crystal, case, functional, remark, result
CH3CHCHC/Co(0001), -, rev-vdW-DF2, -, sum of net atomic Bader charges over the adsorbate -0.64 e; ΔΦ_ads at an area of 0.85 nm² per adsorbate -0.76 eV; maximum harmonic vibrational wavenumber of the adsorbate 3021 cm⁻¹
enol Hacac on the unpassivated aluminum (111) surface, "coverage 0.91 per nm², intact", r²SCAN+rVV10, some Bader basins are ill defined, "adsorbate charge state from Bader charge analysis (net charge, electron gain negative) -1.68 e"
Al(N(CH3)2)2(ads) on CoAl(110) terminated by a mixed Al/Co layer, -, rev-vdW-DF2, -, sum of net atomic Bader charges over the adsorbate 0.24 e; ΔΦ_ads at an area of 0.91 nm² per adsorbate -1.20 eV; maximum harmonic vibrational wavenumber of the adsorbate 2975 cm⁻¹
CCHO adsorbed on Ir(211), -, rev-vdW-DF2, -, sum of net atomic Bader charges over the adsorbate -0.57 e; ΔΦ_ads at an area of 1.09 nm² per adsorbate -0.27 eV; maximum harmonic vibrational wavenumber of the adsorbate 2969 cm⁻¹
"SiH(NMe2)3 adsorbed on bare cubic TaN(100), distorted", "coverage 0.65 per nm², intact", r²SCAN+rVV10, "the thin slab distorts; the surface is metastable, as it has a lower form", "adsorbate charge state from Bader charge analysis (net charge, electron gain negative) 0.06 e; Δφ upon adsorption -0.63 eV"
C2 on Si-terminated NiSi2(111), -, rev-vdW-DF2, -, sum of net atomic Bader charges over the adsorbate -1.60 e; ΔΦ_ads at an area of 1.15 nm² per adsorbate 0.12 eV; maximum harmonic vibrational wavenumber of the adsorbate 1758 cm⁻¹
Ir(C2H4)(CO)3/IrAl(110) with mixed Al/Ir termination, -, rev-vdW-DF2, -, sum of net atomic Bader charges over the adsorbate -1.06 e; ΔΦ_ads at an area of 1.02 nm² per adsorbate 0.03 eV; maximum harmonic vibrational wavenumber of the adsorbate 3138 cm⁻¹
"Si2H6/NiSi(111) (Ni/Si termination, acac precoverage 1.9 × 10¹⁴ cm⁻²)", "1.54 nm² cell, acac: acetylacetonate", rev-vdW-DF2, -, sum of net atomic Bader charges over the adsorbate -0.02 e; work function shift upon adsorption 0.07 eV; maximum harmonic vibrational wavenumber of the adsorbate 2178 cm⁻¹
atomic Si adsorbed on Si-terminated IrSi(011) (axes b < a < c), -, rev-vdW-DF2, -, sum of net atomic Bader charges over the adsorbate 0.54 e; ΔΦ_ads at an area of 1.57 nm² per adsorbate -0.05 eV; maximum harmonic vibrational wavenumber of the adsorbate 278 cm⁻¹
AlH3(NMe3) adsorbed on bare RuAl(110), "coverage 1.00 per nm², intact", r²SCAN+rVV10, "partly dissociated, with a bond stretched by over 18%", "adsorbate charge state from Bader charge analysis (net charge, electron gain negative) 0.60 e; Δφ upon adsorption -1.33 eV"
"SiH3(NMe2) adsorbed on Ge(100)-(2×1), with one H on each dimer atom", "coverage 0.78 per nm², intact", r²SCAN+rVV10, -, "adsorbate charge state from Bader charge analysis (net charge, electron gain negative) -0.02 e; adsorption-induced vacuum level shift -0.19 eV"
HNMe2 adsorbed on amorphous SiO2 with 4.1 OH per nm², "coverage 0.69 per nm², intact", r²SCAN+rVV10, "one small patch, and a learned potential made the glass; the surface is metastable, as it has a lower form; at best metastable, as a reacted form is lower in r2SCAN+rVV10", "adsorbate charge state from Bader charge analysis (net charge, electron gain negative) 0.13 e; adsorption-induced vacuum level shift -0.41 eV"
NH2 on the bare In0.5Ga0.5As(110) surface, "coverage 0.69 per nm², intact", r²SCAN+rVV10, the alloy is an ordered stand-in, "adsorbate charge state from Bader charge analysis (net charge, electron gain negative) -0.54 e; adsorption-induced vacuum level shift -0.10 eV; magnitude of the net Hirshfeld spin moment on the adsorbate 0.02 Bohr magnetons"
CCHC(C)CHO/Ru(10-11), -, rev-vdW-DF2, -, sum of net atomic Bader charges over the adsorbate -1.39 e; ΔΦ_ads at an area of 0.93 nm² per adsorbate -0.46 eV; maximum harmonic vibrational wavenumber of the adsorbate 3030 cm⁻¹
"SiMe3(OMe) adsorbed on Si(100)-(2×1), with one OH and one H on each dimer, and every OH on the same side of the row", "coverage 0.85 per nm², intact", r²SCAN+rVV10, -, "adsorbate charge state from Bader charge analysis (net charge, electron gain negative) 0.05 e; adsorption-induced vacuum level shift -0.69 eV"
Te(iPr)2 adsorbed on bare Cu(111), "coverage 0.67 per nm², intact", r²SCAN+rVV10, -, "adsorbate charge state from Bader charge analysis (net charge, electron gain negative) 0.19 e; Δφ upon adsorption -1.13 eV"
SiH2Cl2 on hydroxylated β-Ga2O3(010) with 5.8 nm⁻² terminal and 5.8 nm⁻² bridging OH, "coverage 0.73 per nm², intact", r²SCAN+rVV10, "at best metastable, as a reacted form is lower in r2SCAN+rVV10; a bond of the surface opens", "adsorbate charge state from Bader charge analysis (net charge, electron gain negative) 0.21 e; adsorption-induced vacuum level shift 0.42 eV"
OH adsorbed on N/Ti-terminated TiN(100), -, rev-vdW-DF2, -, sum of net atomic Bader charges over the adsorbate -0.60 e; ΔΦ_ads at an area of 1.07 nm² per adsorbate 0.24 eV; maximum harmonic vibrational wavenumber of the adsorbate 3736 cm⁻¹
SiHCH3 on Si-terminated CoSi2(111), -, rev-vdW-DF2, -, sum of net atomic Bader charges over the adsorbate 0.22 e; ΔΦ_ads at an area of 1.12 nm² per adsorbate -0.45 eV; maximum harmonic vibrational wavenumber of the adsorbate 3028 cm⁻¹
Mo(NH3)F3 adsorbate on the mixed molybdenum/nitrogen termination of beta-Mo2N(001), -, rev-vdW-DF2, -, sum of net atomic Bader charges over the adsorbate -0.88 e; ΔΦ_ads at an area of 1.08 nm² per adsorbate -0.86 eV; maximum harmonic vibrational wavenumber of the adsorbate 3455 cm⁻¹
"SiH2(NEt2)2 adsorbed on bare Si0.5Ge0.5(100), with buckled dimers (p(2×2))", "coverage 0.41 per nm², intact", r²SCAN+rVV10, one random arrangement of the alloy, "adsorbate charge state from Bader charge analysis (net charge, electron gain negative) -0.08 e; adsorption-induced vacuum level shift -0.84 eV"
"Ni(CO)4 adsorbed on (110)-oriented, Al/Ni-terminated NiAl after prior adsorption of 4.3 CO per nm²", 0.94 nm² cell, rev-vdW-DF2, an adsorbed state may be short-lived; it may split as it lands, sum of net atomic Bader charges over the adsorbate -0.70 e; work function shift upon adsorption -0.26 eV; maximum harmonic vibrational wavenumber of the adsorbate 2074 cm⁻¹
SiBrI2/t-MoSi2(112) (Si-terminated), -, rev-vdW-DF2, -, sum of net atomic Bader charges over the adsorbate -0.28 e; ΔΦ_ads at an area of 1.24 nm² per adsorbate 0.34 eV; maximum harmonic vibrational wavenumber of the adsorbate 417 cm⁻¹
"atomic O adsorbed on W(110), with half a layer of O in threefold hollows (2×1)", coverage 0.88 per nm², r²SCAN+rVV10, a bond of the surface opens, "adsorbate charge state from Bader charge analysis (net charge, electron gain negative) -1.13 e; Δφ upon adsorption 0.16 eV; magnitude of the net Hirshfeld spin moment on the adsorbate 0.00 Bohr magnetons"
AlHF on Al-terminated gamma-TiAl(110), -, rev-vdW-DF2, -, sum of net atomic Bader charges over the adsorbate -0.62 e; ΔΦ_ads at an area of 1.37 nm² per adsorbate 0.25 eV; maximum harmonic vibrational wavenumber of the adsorbate 1839 cm⁻¹
CH3CCHC(CH3)O/RhAl(110) with mixed Al/Rh termination, -, rev-vdW-DF2, -, sum of net atomic Bader charges over the adsorbate -0.92 e; ΔΦ_ads at an area of 1.01 nm² per adsorbate -0.89 eV; maximum harmonic vibrational wavenumber of the adsorbate 3047 cm⁻¹
"NH3 adsorbed on GaN(10-10), with one OH on each top Ga and one H on each top N", "coverage 1.01 per nm², intact", r²SCAN+rVV10, -, "adsorbate charge state from Bader charge analysis (net charge, electron gain negative) 0.03 e; adsorption-induced vacuum level shift -0.30 eV"
CH2NH2 adsorbed on Si-terminated MnP-type RhSi(011) (axes b < a < c), -, rev-vdW-DF2, -, sum of net atomic Bader charges over the adsorbate -0.49 e; ΔΦ_ads at an area of 1.58 nm² per adsorbate -0.45 eV; maximum harmonic vibrational wavenumber of the adsorbate 3422 cm⁻¹
"SiMe3Cl adsorbed on fluorinated bixbyite In2O3(111), with 3.4 bridging F per nm²", "coverage 0.56 per nm², intact", r²SCAN+rVV10, "at best metastable, as a reacted form is lower in r2SCAN+rVV10", "adsorbate charge state from Bader charge analysis (net charge, electron gain negative) 0.07 e; adsorption-induced vacuum level shift -0.67 eV"
cyclo[CH2CH2CH2CH2CH](ads) on Mo(111), -, rev-vdW-DF2, -, sum of net atomic Bader charges over the adsorbate -0.50 e; ΔΦ_ads at an area of 1.2 nm² per adsorbate -0.53 eV; maximum harmonic vibrational wavenumber of the adsorbate 2998 cm⁻¹
CH3CH2CH2 adsorbed on Si-terminated Mo3Si(110), -, rev-vdW-DF2, -, sum of net atomic Bader charges over the adsorbate -0.59 e; ΔΦ_ads at an area of 1.35 nm² per adsorbate -0.31 eV; maximum harmonic vibrational wavenumber of the adsorbate 3016 cm⁻¹
cyclo[CH(O)CHCHCHCHCH](ads) on Rh(111), -, rev-vdW-DF2, -, sum of net atomic Bader charges over the adsorbate -0.51 e; ΔΦ_ads at an area of 1.01 nm² per adsorbate -0.82 eV; maximum harmonic vibrational wavenumber of the adsorbate 3029 cm⁻¹